DFT-r2SCAN gives an O atom (bonded to 2 In and 1 Zn; 3.71 Å from the defect) at interstitial H (charge -1; as H on metal; nearest metals Zn at 1.8 Å, In at 1.9 Å, Zn at 2.5 Å, Ga at 2.8 Å and In at 3.1 Å) in low-density amorphous structure of InGaZnO4 at 5.53 grams per cubic centimetre (remark: such values missed their lab check; a learned potential made the glass; usually not the lowest form at this charge) an electric quadrupole coupling constant C_Q of the O-17 nucleus of 3.87 MHz and an asymmetry parameter η of the electric field gradient tensor of 0.48.

HSE06 on r²SCAN geometries predicts that an O atom (bonded to 2 In, 1 Ga and 2 Zn; to 2 In, 1 Ga and 1 Zn without the defect; 3.01 Å from the defect) at interstitial H (charge -1; as a hydroxyl; nearest metals Ga at 2.3 Å, Zn at 2.5 Å, Ga at 2.6 Å, In at 2.8 Å and In at 2.8 Å) in a-In–Ga–Zn–O with cation ratio In:Ga:Zn = 3:2:1 (remark: such values missed their lab check; a learned potential made the glass; metals trap two of the electrons, and in HSE06 such forms are almost never as stable as charge +1; includes a lasting rearrangement of the glass) has an electric quadrupole coupling constant C_Q of the O-17 nucleus of 3.56 MHz.

DFT-r2SCAN gives an O atom (bonded to 1 In, 1 Ga and 1 Zn; to 1 In, 2 Ga and 1 Zn without the defect; 3.07 Å from the defect) at an O vacancy (charge +2; the missing O was bonded to 1 In, 1 Ga and 1 Zn; nearest metals Zn at 2.4 Å, In at 2.5 Å, Ga at 2.8 Å, Zn at 3.1 Å and Zn at 3.3 Å) in amorphous In-Ga-Zn oxide (In:Ga:Zn = 1:3:2) (remark: such values missed their lab check; a learned potential made the glass) an electric quadrupole coupling constant C_Q of the O-17 nucleus of -3.67 MHz and an asymmetry parameter η of the electric field gradient tensor of 0.69.

DFT-r2SCAN predicts that an O atom (bonded to 2 In and 1 Zn; 2.62 Å from the defect) at interstitial H (charge -1; as a hydroxyl; nearest metals Zn at 2.5 Å, In at 2.6 Å, In at 2.8 Å, In at 2.9 Å and In at 2.9 Å) in non-crystalline In-Zn oxide of metal composition In:Zn = 5:1 (remark: such values missed their lab check; a learned potential made the glass; it may ionize in a larger cell; metals trap two of the electrons, and in HSE06 such forms are almost never as stable as charge +1; includes a lasting rearrangement of the glass; the sign means little, as η is near 1) has an electric quadrupole coupling constant C_Q of the O-17 nucleus of 2.40 MHz and an asymmetry parameter η of the electric field gradient tensor of 0.96.